DFT results

Task: estimate the DFT (LDA) result for Cu2Au3 [Fmmm].
Answer: density of states within about 0.4 eV of the Fermi level 0.296 states/eV per atom

Q: What does DFT-r2SCAN give for the point defect Pd_Zn[0] in Zn2CuPd [Fm-3m] (simulation box of 32 atoms)?
A: The density of states within about 0.4 eV of the Fermi level is 0.322 states/eV per atom.

Task: estimate the DFT-PBEsol result for the point defect v_Pt[0] (next to 4 Al, 4 Mn and 4 Ti) in Al2PdPt2MnTi2 [P-4m2] (simulation box of 32 atoms).
Answer: density of states within about 0.4 eV of the Fermi level 0.576 states/eV per atom

Task: estimate the DFT-HSE06 result for the point defect La_In[0] in In3AgRh2La3 [P31m] (simulation box of 27 atoms).
Answer: density of states within about 0.4 eV of the Fermi level 0.509 states/eV per atom

Task: estimate the DFT-r2SCAN result for In5Ti2 [P4/mbm].
Answer: density of states within about 0.4 eV of the Fermi level 0.624 states/eV per atom

Task: estimate the HISS result for the point defect Zn_Ni (6-fold site) in Ni7GdO12 [Im-3] (site fraction 1/14).
Answer: density of states within about 0.4 eV of the Fermi level 0.069 states/eV per atom, spin polarisation near the Fermi level 100 %, net spin moment of the cell 26 μB and largest spin moment on one atom 6.955 μB

Q: What does DFT-HSE06 give for the point defect Al_i[0] in Al3MgSr [I-4m2] (simulation box of 45 atoms)?
A: The density of states within about 0.4 eV of the Fermi level is 0.265 states/eV per atom.

Task: estimate the HSE06+D3(BJ) result for Hf5Se7Te3 [P3m1].
Answer: density of states within about 0.4 eV of the Fermi level 0.154 states/eV per atom

Q: What does DFT-PBEsol give for AgPt3La4 [Pmm2]?
A: The density of states within about 0.4 eV of the Fermi level is 0.782 states/eV per atom.

Task: estimate the DFT-r2SCAN result for the point defect F_N in Nb8N [P42/mnm] (site fraction 1/4).
Answer: density of states within about 0.4 eV of the Fermi level 0.830 states/eV per atom

Task: estimate the mBEEF result for Au8Pd3 [C2/m].
Answer: density of states within about 0.4 eV of the Fermi level 0.325 states/eV per atom

Q: What does DFT-r2SCAN give for the point defect Sn_i[0] in Sn2AlMgSr [I-4m2] (simulation box of 45 atoms)?
A: The density of states within about 0.4 eV of the Fermi level is 0.322 states/eV per atom.